First-principles data

Compound  Space group  Method  Result
AuPd intermetallic  P6̄m2  PET-OMAD-S (machine-learned potential)  shear modulus (Hill average) 44.21 GPa; Young's modulus (Hill average) 123.0 GPa; elastic constant C11 242.7 GPa; elastic constant C12 168.8 GPa; elastic constant C13 146.4 GPa; elastic constant C33 286.6 GPa
BaLa₃Zn₂ intermetallic  P4mm  HSE06  shear modulus (Hill average) 19.00 GPa; Young's modulus (Hill average) 46.61 GPa; elastic constant C11 57.14 GPa; elastic constant C12 21.33 GPa; elastic constant C13 15.25 GPa; elastic constant C33 41.98 GPa
strontium fluorotitanate  R3̄m  PBEsol+U  shear modulus (Hill average) 13.75 GPa; Young's modulus (Hill average) 38.43 GPa; elastic constant C11 84.24 GPa; elastic constant C12 65.98 GPa; elastic constant C13 35.79 GPa
La₂In₂TeSe₃  Pm  PBEsol  shear modulus (Hill average) 35.04 GPa; Young's modulus (Hill average) 88.24 GPa; Poisson's ratio (Hill average) 0.259; longitudinal speed of sound in a polycrystal 3.977 km/s; transverse speed of sound in a polycrystal 2.268 km/s; elastic Debye temperature 251.5 K
HfZnCuAl  F-43m  HSE06  shear modulus (Hill average) 41.79 GPa; Young's modulus (Hill average) 112.4 GPa; elastic constant C11 157.8 GPa; elastic constant C12 102.0 GPa; elastic constant C44 54.77 GPa; Poisson's ratio (Hill average) 0.345
Mg₂CuIn intermetallic  Cmmm  PET-OMat-S (machine-learned potential)  shear modulus (Hill average) 20.10 GPa; Young's modulus (Hill average) 53.36 GPa; Poisson's ratio (Hill average) 0.328; longitudinal speed of sound in a polycrystal 4.016 km/s; transverse speed of sound in a polycrystal 2.034 km/s; elastic Debye temperature 252.6 K
LiBeP  P63/mmc  PET-OMat-S (machine-learned potential)  shear modulus (Hill average) 39.31 GPa; Young's modulus (Hill average) 93.92 GPa; elastic constant C11 209.1 GPa; elastic constant C12 55.82 GPa; elastic constant C13 12.89 GPa; elastic constant C33 38.08 GPa
CoNi₂Ag intermetallic  R3̄m  EAM (force field)  shear modulus (Hill average) 40.91 GPa; Young's modulus (Hill average) 110.9 GPa; elastic constant C11 195.9 GPa; elastic constant C12 98.83 GPa; elastic constant C13 82.84 GPa; elastic constant C33 234.1 GPa